Computed values

formula & functional & distance to the nearest Rh atom at the step's foot [Å] & atoms-in-molecules (Bader) charge at the step foot [e] & absolute Hirshfeld spin magnetic moment at the base of the step [μB] \\
\hline
Ag/Rh(100), single adatom at a close-packed step & DFT (PBEsol) & 2.73 & 0.08 & 0.00 \\